Computed values

NbRuWTe6 (P-1, triclinic)
functional: r2SCAN+rVV10
ρ_calc: 8.06 g/cm³
decomposition energy ΔEd (compound minus competing phases): 23 meV/atom
cohesive energy Ec: 4.43 eV/atom
density of states at the Fermi energy: 0.20 per eV per atom

FeBSe3 (C2/m, monoclinic)
functional: r2SCAN+rVV10
ρ_calc: 5.44 g/cm³
decomposition energy ΔEd (compound minus competing phases): 68 meV/atom
cohesive energy Ec: 4.10 eV/atom

BaFe2GeSe6 (P3_2, trigonal)
functional: r²SCAN
ρ_calc: 4.99 g/cm³
decomposition energy ΔEd (compound minus competing phases): 33 meV/atom
cohesive energy Ec: 3.83 eV/atom

Mn3FeGe3 (P-1, triclinic)
functional: r²SCAN
ρ_calc: 7.28 g/cm³
decomposition energy ΔEd (compound minus competing phases): 113 meV/atom
cohesive energy Ec: 3.76 eV/atom
density of states at the Fermi energy: 0.50 per eV per atom

Ca2TaTe4 (P-1, triclinic)
functional: r²SCAN
ρ_calc: 5.78 g/cm³
decomposition energy ΔEd (compound minus competing phases): 57 meV/atom
cohesive energy Ec: 4.25 eV/atom
density of states at the Fermi energy: 0.19 per eV per atom

Hf3Ta2Ga2Si (Cmcm)
functional: r²SCAN
ρ_calc: 12.32 g/cm³
cohesive energy Ec: 6.29 eV/atom
density of states at the Fermi energy: 0.319 per eV per atom

Co2HfGe (P6_3/mmc, hexagonal)
functional: r²SCAN
ρ_calc: 10.79 g/cm³
decomposition energy ΔEd (compound minus competing phases): 95 meV/atom
cohesive energy Ec: 5.30 eV/atom
density of states at the Fermi energy: 0.41 per eV per atom

Ca3Y2Sb4 (P-1, triclinic)
functional: r²SCAN
ρ_calc: 4.82 g/cm³
decomposition energy ΔEd (compound minus competing phases): 23 meV/atom
cohesive energy Ec: 4.04 eV/atom

AuNbSbTe4 (C2/m, monoclinic)
functional: r2SCAN+rVV10
ρ_calc: 7.53 g/cm³
decomposition energy ΔEd (compound minus competing phases): 56 meV/atom
cohesive energy Ec: 3.59 eV/atom
density of states at the Fermi energy: 0.30 per eV per atom

ZnScO2 (R-3m, rhombohedral)
functional: r²SCAN
ρ_calc: 4.85 g/cm³
decomposition energy ΔEd (compound minus competing phases): 216 meV/atom
cohesive energy Ec: 5.40 eV/atom

Y3S5 (P6_3/mmc, hexagonal)
functional: r2SCAN+rVV10
ρ_calc: 3.48 g/cm³
decomposition energy ΔEd (compound minus competing phases): 302 meV/atom
cohesive energy Ec: 5.53 eV/atom
density of states at the Fermi energy: 0.72 per eV per atom

scheelite hafnium germanate
functional: r²SCAN
ρ_calc: 8.44 g/cm³
decomposition energy ΔEd (compound minus competing phases): -18 meV/atom
cohesive energy Ec: 6.43 eV/atom

chromic sulfide (Cr2S3) (R-3c, rhombohedral)
functional: r2SCAN+rVV10
ρ_calc: 3.93 g/cm³
cohesive energy Ec: 4.40 eV/atom
lab value: Cr2S3 (phase not stated): cohesive energy 4.05 eV per atom (heats of formation); Cr2S3 (rhombohedral, R-3): density 3.77 g/cm³

MnSi2Bi (P-1, triclinic)
functional: r2SCAN+rVV10
ρ_calc: 7.35 g/cm³
decomposition energy ΔEd (compound minus competing phases): 114 meV/atom
cohesive energy Ec: 4.00 eV/atom
density of states at the Fermi energy: 0.17 per eV per atom

CrAlSi2 (Cmcm, orthorhombic)
functional: r²SCAN
ρ_calc: 4.13 g/cm³
decomposition energy ΔEd (compound minus competing phases): 155 meV/atom
cohesive energy Ec: 4.15 eV/atom
density of states at the Fermi energy: 0.35 per eV per atom

LaAl3Te6 (P4/ncc)
functional: r2SCAN+rVV10
ρ_calc: 4.94 g/cm³
decomposition energy ΔEd (compound minus competing phases): 8 meV/atom
cohesive energy Ec: 3.91 eV/atom

BaSr5As3 (P-1, triclinic)
functional: r²SCAN
ρ_calc: 4.10 g/cm³
decomposition energy ΔEd (compound minus competing phases): 38 meV/atom
cohesive energy Ec: 3.28 eV/atom
density of states at the Fermi energy: 0.09 per eV per atom

potassium trichloridocuprate(II) (KCuCl3) (P4_2/mbc, tetragonal)
functional: r2SCAN+U
ρ_calc: 2.93 g/cm³
decomposition energy ΔEd (compound minus competing phases): 27 meV/atom
lab value: KCuCl3 (monoclinic, P21/c): density 2.86 g/cm³

NiScRhO5 (Cc, monoclinic)
functional: r2SCAN+U
ρ_calc: 5.73 g/cm³
decomposition energy ΔEd (compound minus competing phases): 110 meV/atom
density of states at the Fermi energy: 0.25 per eV per atom

Lu2RuO5 (P42/m)
functional: r²SCAN
ρ_calc: 8.81 g/cm³
decomposition energy ΔEd (compound minus competing phases): 81 meV/atom
cohesive energy Ec: 6.43 eV/atom

LiMn2H4 (Fd-3m, cubic)
functional: r²SCAN
ρ_calc: 3.69 g/cm³
decomposition energy ΔEd (compound minus competing phases): 40 meV/atom
cohesive energy Ec: 2.62 eV/atom
density of states at the Fermi energy: 0.27 per eV per atom

MgPtMoO6 (P-1, triclinic)
functional: r2SCAN+rVV10
ρ_calc: 7.10 g/cm³
decomposition energy ΔEd (compound minus competing phases): 18 meV/atom
cohesive energy Ec: 5.34 eV/atom

AuSnO(BO3) (P-1, triclinic)
functional: r2SCAN+rVV10
ρ_calc: 6.71 g/cm³
decomposition energy ΔEd (compound minus competing phases): 177 meV/atom
cohesive energy Ec: 5.17 eV/atom

Cs2CaTe2 (Ibam, orthorhombic)
functional: r2SCAN+rVV10
ρ_calc: 3.80 g/cm³
decomposition energy ΔEd (compound minus competing phases): 46 meV/atom
cohesive energy Ec: 3.24 eV/atom